We ran r2SCAN meta-GGA on the (510) surface of Y3Ni6Al2 (space group Im-3m) (no spin) and found that its surface energy per unit area is 1.70 J m-2. We ran r2SCAN meta-GGA on a (131) slab of ThWB4 (space group Cmmm) and found that its work function Φ is 3.73 eV. We ran rev-vdW-DF2 on Bi2OTe2 (space group P4/nmm) and found that its density is 8.04 g/cc and its ΔE vs. competing phases is 95 meV atom⁻¹. When La2PtO4 (space group Cmce) is calculated with r2SCAN meta-GGA, the atomic volume is 15.3 Å³ per atom. We ran r2SCAN meta-GGA on TaCo3 (space group R-3m) and found that its ΔEf is -0.08 eV atom⁻¹. We ran r²SCAN, from the optical spectrum on AlB2-type vanadium diboride (space group P6/mmm) and found that its free-carrier plasma frequency ωp is 6.16 eV. We ran r2SCAN meta-GGA on cubic perovskite BaNbO3 and found that its r2SCAN λ⟨ω²⟩ with spin-orbit correction where applied is 474 meV² and its Allen-Dynes logarithmic average frequency ωln (r2SCAN, any SOC correction included) is 38.2 meV. When HoPdGa (space group Pnma) is calculated with DFT (PBEsol), the density is 10.09 g/cc and the density of states at the Fermi level is 0.54 per eV per atom.